Calculated properties

With r2SCAN+rVV10, we obtain for CaAgTaS4 in Cmcm a maximum phonon wavenumber of 471 cm-1, a highest LO phonon frequency at Γ of 471 cm-1, a mean phonon frequency of 191 cm-1, a Debye temperature from the first moment of the phonon density of states of 366 K, a largest gap in the phonon spectrum of 105 cm-1 and a zero-point energy (ZPE) of 35.5 meV/atom.
With r2SCAN+rVV10, we obtain for α-cesium tetraiodocadmate a maximum phonon wavenumber of 168 cm-1, a highest LO phonon frequency at Γ of 168 cm-1, a mean phonon frequency of 63 cm-1, a Debye temperature from the first moment of the phonon density of states of 121 K, a largest gap in the phonon spectrum of 35 cm-1 and a zero-point energy (ZPE) of 11.8 meV/atom.
Calculations on Ba2SrO3 in Immm with r2SCAN yield a maximum phonon wavenumber of 433 cm-1, a highest LO phonon frequency at Γ of 433 cm-1, a mean phonon frequency of 178 cm-1, a Debye temperature from the first moment of the phonon density of states of 342 K, a largest gap in the phonon spectrum of 0 cm-1 and a zero-point energy (ZPE) of 33.1 meV/atom.
With r2SCAN+U, we obtain for FePO4·2H2O in P21/c, no. 14 a maximum phonon wavenumber of 3556 cm-1, a highest LO phonon frequency at Γ of 3556 cm-1, a mean phonon frequency of 870 cm-1, a Debye temperature from the first moment of the phonon density of states of 1670 K, a largest gap in the phonon spectrum of 1475 cm-1 and a zero-point energy (ZPE) of 161.9 meV/atom.